When Mo(NtBu)2(NMe2)2 adsorbed on TiN(111), with a full layer of O in the places of the next N, and H on one O in three (adsorbed without dissociation, 0.62/nm²) is calculated with r²SCAN+rVV10 (remark: an idealized termination; at best metastable, as a reacted form is lower in r2SCAN+rVV10), the nearest nonbonded approach of adsorbate H to surface Ti is 3.18 Å. When gaseous TaEtCl2⁺ (doublet, rearranged, cation of: dichloro(ethyl)tantalum) is calculated with ωB97X-D3(BJ), the net Hirshfeld charge on the Ta atom is 0.75 e, the Hirshfeld charge on each Cl atom is 0.01 e, the integrated spin density on the Ta atom (Hirshfeld partitioning) is 0.89 and the Hirshfeld spin density on each chlorine atom is 0.01. When Li adatom on free-standing 1H-MoTe2 monolayer with a Mo monovacancy (at its final position after adsorption) is calculated with r²SCAN+rVV10 (remark: this method missed its lab check), the atom–sheet distance, measured from the sheet's mid-plane is 3.34 Å. We ran r2SCAN on an In atom (bonded to 6 O at 2.10 to 2.30 Å) in amorphous phase of In-Ga-Zn-O with 2:1:3 cation stoichiometry (defect-free, melt-quenched sample 1) (remark: such values missed their lab check, which had only other elements; a learned potential made the glass) and found that its quadrupole coupling constant C_Q of ¹¹⁵In is -217 MHz and its EFG asymmetry parameter η is 0.83.